DFT results

Within SevenNet-0 (machine-learned potential), hexagonal Cs2Zn2BiP [P-6m2] is found to have an elastic constant C44 of 6.13 GPa, a Poisson's ratio (Hill average) of 0.373, a longitudinal speed of sound in a polycrystal of 2.373 km/s, a transverse speed of sound in a polycrystal of 1.069 km/s and an elastic Debye temperature of 110.0 K.

Within HSE03+SOC, InGa3Al3P7 [R3m] is found to have an electron effective mass of 0.37 m_e.

trigonal In4Ga2P5As [P3m1] was studied in HSE06, where its volume equals 24.4 Å³/atom.

Within MS1, tetragonal AgCo4 [I4/m] is found to have a magnetic moment of 1.43 μB/atom.

hexagonal YAgSi [P-62m] (on the lattice of LuAgSi) was studied in r2SCAN, where its density of states within about 0.2 eV of the Fermi level equals 0.132 states/eV per atom.

C54 RuAl2 was studied in HSE06, where its bulk modulus equals 188 GPa.

cubic Cs6TeSO8F2 [F-43m] was studied in r2SCAN, where its electron effective mass equals 0.88 m_e.

CaAu2GeS2Se2 [C2] (-1.2% biaxial strain in the (100) plane) was studied in r2SCAN, where its theoretical band gap equals 1.45 eV.

triclinic C9Fe3O9Te2 [P-1] (at 1.5 GPa) was studied in B1WC, where its theoretical smallest direct gap equals 2.820 eV.

trigonal NiSn4 [P3121] was studied in PBEsol, where its formation energy equals -0.13 eV/atom.

Within HSE06, tetragonal K2LiScBr6 [I4/m] is found to have a theoretical band gap of 4.47 eV.

orthorhombic Al3S4 [Cmmm] was studied in HSE06 (remark: doubtful: it includes the strain energy of another functional's geometry), where its formation energy equals -0.98 eV/atom.

Within r2SCAN, cubic ZrRuCoGa [F-43m] is found to have a density of states within about 0.4 eV of the Fermi level of 0.217 states/eV per atom.

Within rMS-RPBEl, trigonal Sn2S3Te [P3m1] (-1.5% uniaxial strain along [1-100]) is found to have a density of states within about 0.2 eV of the Fermi level of 0.254 states/eV per atom.

CdZnS2 [P3m1] (-2% biaxial strain in the (0001) plane) was studied in LDA, where its electron effective mass equals 0.15 m_e.

Within evGW@r²SCAN, monoclinic Li2HgSiSSe3 [Cm] is found to have a theoretical band gap of 2.99 eV.